DFT results

monoclinic HfO2 [P21/c, no. 14], silicon–tantalum complex (Si_Hf–Ta_Hf), charge 0, spin 1/2, about C1 symmetry, nucleus: O with 1 Ta at 2.04 Å and 2 Hf at 2.10 to 2.14 Å, 2.77 Å from the atom with the most spin
functional: HSE
N_p↑ − N_p↓ in the atom's PAW sphere: 0.015 electrons

unfunctionalized RuAl(110), ordered monolayer of the phosphonic acid C11H23O3P (R-PO(OH)2 → RPO3H* + ½ H2, R = undec-10-enyl), Γ = 3.19 molecules nm⁻², 2/cell
functional: rev-vdW-DF2
remark: this kind of calculation missed its lab check; r2SCAN+rVV10's magnetism here may be an artefact; such changes were mostly too negative
change in work function after coating (Δφ): -1.24 eV